When a Sn atom (bonded to 3 Cu of the surface) of reacted SnI4 (split into I2Sn (on Cu) and 2 × I (on Cu)) on bare Cu(111) slab (surface concentration Γ = 1.14 nm⁻²) is calculated with PBEsol ΔSCF on r2SCAN+rVV10 geometries (remark: its lab check passed, but had no case like this; its calibration, in a metal, may not carry over; other products may be lower), the Sn 3d5/2 binding energy (referenced to the Fermi level, calibrated to one measured line) is 485.57 eV.

When the reaction IrOCl(g) + e⁻ → IrCl(g) + O⁻(g) is calculated with B2GP-PLYP-D3(BJ)//ωB97X-D3(BJ) (remark: not checked against measurements), the thermochemical threshold at 0 K is 4.22 eV.

We ran ωB97M-V//ωB97X-D3(BJ) on the gas-phase dissociation SiCpMe3⁺ → SiCpMe2⁺ + CH3 (remark: not checked against measurements) and found that its dissociation energy (T = 0 K) is 1.64 eV.

We ran r2SCAN with half a core hole on an O atom (neighbours Ga at 1.81 Å (which has 4 O), In at 2.07 Å (5 O), In at 2.14 Å (6 O)) in amorphous In-Ga-Zn-O (In:Ga:Zn = 3:1:1) (quenched sample no. 2, free of defects, convolved with a 1 eV broadening function, energies calibrated on the observed peak of ZnO) (remark: such values missed their lab check; a learned potential made the glass) and found that its O K-edge absorption onset at a cross section of 0.25 Mb is 532.06 eV, its O K-edge XAS intensity-weighted average energy (IWAE, 528–548 eV) is 538.87 eV, its location of the 1st of 4 maxima in the O K-edge absorption cross-section is 534.0 eV, its energy position of oxygen K-edge XANES peak 2 of 4 is 536.2 eV, its hν at O K-edge XAS peak 3 of 4 is 540.1 eV and its oxygen K-edge absorption peak energy (4th of 4 peaks) is 544.2 eV.

When the reaction butanal → C4H7O* + H* (as an enolate) on hydroxylated monoclinic ZrO2(-111) facet bearing 4.5 bridging OH groups per square nanometer (1.33 nm² surface unit cell) is calculated with r2SCAN+rVV10 (remark: this method missed its lab check on barriers; includes a rearrangement of the surface), the activation barrier relative to the adsorbed state is 0.56 eV.

When a C atom (in C3H8HfN; bonded to 2 H, N and C) of the adsorbed product of the step O-H* + (O)2Hf(NEtMe)2* → (O)3Hf(NEtMe)* + HNEtMe (earlier: Hf(NEtMe)4 binds at O-H and loses NEtMe as HNEtMe, then the grafted group loses NEtMe as HNEtMe to another O-H) on hydroxylated (-111) surface of monoclinic HfO2 with 2.3 terminal and 2.3 bridging OH groups per nm² (surface concentration Γ = 0.76 nm⁻²) is calculated with HSE06 ΔSCF on r2SCAN+rVV10 geometries (remark: not checked against measurements; the product may have lower forms), the XPS chemical shift of C 1s vs. C bonded to 2 H, N and C in Hf(NEtMe)4(g) is 0.04 eV.

We ran DD-PBE0 on interstitial H in amorphous InGaZnO4 (cooled at 270 K/ps) (168-atom sample no. 6) (remark: a learned potential made the glass; not checked against measurements) and found that its charge transition level ε(+1/-1) below the CBM using the lowest-energy site of each charge state (-1 state restricted to the hydride) is -0.59 eV and its CTL (+1/-1) depth from the CBM, most stable site at each charge is -0.03 eV.

We ran r2SCAN+rVV10 on the reaction SiCl4(g) → SiCl3* + Cl* (dissociative adsorption; SiCl3 goes to the Ge atom and Cl to the Si atom) at the two atoms of one dimer (bare Si and bare Ge) on otherwise H-covered Si(001)-2×1 (2.36 nm² cell) and found that its R(Si-Ge) in the transition-state geometry, new bond is 3.17 angstrom, its R(Cl-Si) in the transition-state geometry, new bond is 2.38 angstrom, its transition-state interatomic distance of the Si–Cl bond broken in the reaction is 2.17 angstrom and its minimum possible magnitude of the imaginary frequency at the saddle point is 107 cm-1.

We ran rev-vdW-DF2 on CH3CH2CH2C(ads) on Ru(10-15) and found that its net charge of the adsorbed species by Bader analysis is -0.52 e, its adsorbate-induced work function change, one adsorbate per 1.35 nm² is -0.45 eV and its harmonic ν_max of the adsorbate is 3008 cm-1.

We ran RPBE//r2SCAN+rVV10 on the etch step (*O)2SiF2 + FNO(g) → (*O)SiF3 + *ONO (FNO breaking the Si-O back bond; once the site has reacted with 1 HF) on α-cristobalite SiO2(101) with a surface fluorine density of 4.9 nm⁻² (1.63 nm² supercell) (remark: not checked against measurements) and found that its pre-reaction adsorption energy (negative = favorable) is 0.17 eV, its energy change on forming the product from the separated reactants is 0.42 eV and its reaction energy at the most favourable site found (product relative to separated reactants) is 0.26 eV.

When an O atom (bonded to 2 In and 2 Ga at 1.95 to 2.27 Å) in amorphous InGaO_x (In/Ga = 1/5) (no defects, quench #1) is calculated with LAK on r2SCAN geometries (remark: such values missed their lab check; a learned potential made the glass), the ¹⁷O NMR quadrupolar coupling parameter C_Q is 3.04 MHz.

When electron-induced dipolar dissociation (DD) of an isolated RhS molecule into Rh⁺ and S⁻ is calculated with ωB97M-V//ωB97X-D3(BJ) (remark: not checked against measurements; unsure, as CCSD(T) disagrees; an atom's spin-orbit lowering may be too small), the thermochemical threshold at 0 K is 8.54 eV.

When the reaction OH(surface) + 1/2 Cl2(g) → Cl(surface) + 1/2 O2(g) + 1/2 H2(g) on hydroxylated bixbyite In2O3(111) with a bridging OH coverage of 3.4 per nm², in which 2.3 OH per nm² have been replaced by Cl (surface unit cell of 1.78 nm²) is calculated with HSE06//r2SCAN+rVV10 (remark: not checked against measurements), the avg. reaction energy, zero to current coverage is 0.74 eV.

We ran ωB97M-V/SMD//B3LYP-D4 on the aqueous cleavage of the Si-N bond of Si(NH2)3-NHSi(NH2)3 (a cluster model of silicon nitride) by HF (3 further explicit waters, etchant at 1 mol/L, associative path) (remark: this method missed its lab check; probably overstates the barrier, as another protonated group would leave first; ωB97M-V's Si-N barriers are far below those from measured etch rates) and found that its free energy of activation ΔG_act (25 °C, max. rise from reactants or any prior minimum) is 53.4 kJ mol⁻¹ and its log10 of the reaction rate per bond in 1/s from the Eyring equation at 25 °C with 1 M etchant is 3.4.

When vanadium (V, which isn't a vacancy) on La's site in hexagonal La2O3 [P-3m1] (in its lowest form at each charge) is calculated with r2SCAN (remark: the supercell may bias an open shell's anisotropy; not checked against measurements), the dE_f/dε for biaxial strain in the (001) plane, tension positive, q = 0 is 164 meV/% and the dE_f/dε (uniaxial stress ∥ [100], tensile ε > 0, q = 0) is 31 meV/%.

We ran HSE06 on P42/nmc-phase ZrO2 with 12.5% Al and 6.25% Si cation substitution, compensated by vacancies on 3.12% of the O sites (stress-free, Zr26Al4Si2O62 SQS supercell, one configuration) (remark: not checked against measurements) and found that its computed bandgap energy (counting any defect levels) is 5.48 eV.

When wurtzite AlN doped with 8.33% Lu on the cation sites (σ = 0, monodomain, single SQS configuration, Al44Lu4N48) is calculated with HSE06 (remark: not checked against measurements), the piezoelectric modulus e33 is 1.73 C/m2, the piezoelectric modulus e31 is -0.65 C/m2, the piezoelectric modulus e15 is -0.31 C/m2 and the piezoelectric modulus e31,f of a laterally clamped film is -1.28 C/m2.

We ran PBEsol on r2SCAN geometries on slip by 1/3[-12-10] on (10-10) in GaN [P63mc] (between atomic planes 1.84 Å apart, with 2×10²⁰ free holes per cm³) (remark: not checked against measurements) and found that its unstable stacking fault energy γ_usf with relaxation only normal to the slip plane is 2360 mJ/m².

We ran r2SCAN on an O atom (bonded to 1 Ga and 3 Zn at 1.89 to 2.06 Å) in amorphous GaZnO_x (Ga/Zn = 1/1) (no defects, quench #1) (remark: such values missed their lab check; a learned potential made the glass) and found that its ¹⁷O NMR quadrupolar coupling parameter C_Q is 1.67 MHz and its η_Q is 0.86.

We ran PBEsol on random substitution of nitrogen by oxygen in HfN [No. 225] (N-site fraction 12%, overall site fraction 5.8/100) and found that its atomic RMSD from ideal lattice sites is 0.04 angstrom and its largest principal strain against the perfect crystal at equal volume (in any cell, uncertain by up to 2 points) is 0.2 %.

When HfCl4 adsorbed on a full inhibitor layer of pyridine (bound by pyridine → C5H4N* + ½ H2; 4.5 per nm²) on clean TiN(100) (at a gas pressure of 10 Pa, in a 1.78 nm² simulation cell) is calculated with transition-state theory on optB88-vdW//r2SCAN+rVV10 (remark: not checked against measurements; with estimated vibrations), the log10 θ_eq of the intact molecule at 250 °C, neglecting reactions is -8.5.

We ran optB88-vdW//rev-vdW-DF2 on the reaction Al(CH3)ClF* → Al(CH3)F* + Cl* on Al-terminated Al3Ta(110) (remark: this method puts whole depositions too far uphill) and found that its reaction energy for separately adsorbed reactants and products is 0.52 eV.

When Mo(CO)6 adsorbed on a full inhibitor layer of butanoic acid (bound by nPrCOOH → C4H7O* + O* + ½ H2; 3.9 per nm²) on Mo(110) (clean surface) (1.54 nm² surface unit cell) is calculated with transition-state theory on r2SCAN+rVV10 (remark: not checked against measurements; with estimated vibrations), the Arrhenius activation energy E_a,des for desorption of the intact molecule, T = 250 °C is 0.38 eV, the log10 of the prefactor of molecular desorption in s⁻¹ at 250 °C is 16.4, the log10 of the rate constant for non-dissociative desorption in s⁻¹ at 150 °C is 11.9 and the log10 of the rate constant for non-dissociative desorption in s⁻¹ at 250 °C is 12.7.

We ran LAK + Landauer transport on Cu substituting for Al at the asymmetric 31° grain boundary (-5 -3 4)/(-3 2 1) in θ-CuAl2 (antisites at 1.81 at./nm² in the lowest-energy distribution found) (remark: the same calculation in r2SCAN missed its lab check on pure metals' clean boundaries; includes any change in the boundary's own structure) and found that its segregation-induced change in GB specific resistance is 0.046 fΩ m².

When gaseous SiFClBr2 (name: dibromochlorofluorosilane) is calculated with PBE0-D3(BJ)//ωB97X-D3(BJ), the vertical ionization potential is 10.81 eV and the AIE is 10.50 eV.

When splitting of Si3H8* into SiH3SiH2* + SiH3* on the mixed nickel/silicon-terminated NiSi(111) surface is calculated with RPBE//rev-vdW-DF2 (remark: not checked against measurements), the reaction energy for separately adsorbed reactants and products is -1.39 eV.

When the gas-phase dissociation Cr(OH)2 → Cr(OH) + OH is calculated with CCSD(T)//ωB97X-D3(BJ) (remark: not checked against measurements), the bond cleavage energy at 0 K is 4.31 eV.

We ran r2SCAN-D4//ωB97X-D3(BJ) on the gas-phase ion-pair formation e⁻ + GeCl(OEt) → GeCl⁻ + OEt⁺ (rearranged) + e⁻ (remark: not checked against measurements) and found that its thermochemical threshold at 0 K is 8.80 eV.

We ran ωB97X-D3(BJ) on the reactant complex of the gas-phase ligand exchange Ni(CH2CHCH2)Cp + AlH3 → NiHCp + AlH2(CH2CHCH2) (multiplicity: singlet) and found that its d(Ni–C) for the bond broken by the reaction is 2.00 angstrom, its Mayer bond order (MBO) of the Ni–C bond cleaved during the reaction is 1.90, its d(Al–H) for the bond broken by the reaction is 1.72 angstrom, its Mayer bond order (MBO) of the Al–H bond cleaved during the reaction is 0.48, its distance between the Ni and H atoms that become bonded in the reaction is 1.55 angstrom and its Mayer bond order of the Ni–H bond formed in the reaction is 0.49.

We ran B3LYP-D4/C-PCM on the cleavage of the Ge–H bond in the germanium cluster model GeH2(GeH3)–H by HF in aqueous solution (1 M etchant, +3 explicit H2O, direct reaction, no adduct formed) (remark: this method missed its lab check; ωB97M-V's barriers for Ge and SiGe are far above those from measured etch rates) and found that its free energy difference at 25 °C between the two points that fix the ωB97M-V barrier (upper minus lower) is 145.1 kJ mol⁻¹.

We ran LDA on wurtzite AlN co-doped with Mg (25% of cation sites) and Ta (12.5% of cation sites) ((0001)-oriented film at +3% biaxial strain, single Al30Mg12Ta6N48 special quasirandom structure) (remark: not checked against measurements) and found that its ε_11^S (static, ⊥ c) is 9.70 and its static k value along c at fixed strain is 15.23.

When a surface Ir atom (bonded to 9 Ir, and to Ta of the adsorbate; level with the adsorbate-free surface's top heavy atom) beside intact adsorbed TaCl5 on bare Ir(111) slab (surface concentration Γ = 0.98 nm⁻²) is calculated with r2SCAN+rVV10, the d_min(Ir–Ir) is 2.68 angstrom, the largest bond length d(Ir–Ir) is 2.81 angstrom and the Ir(surface)-Ta(adsorbate) bond distance is 2.51 angstrom.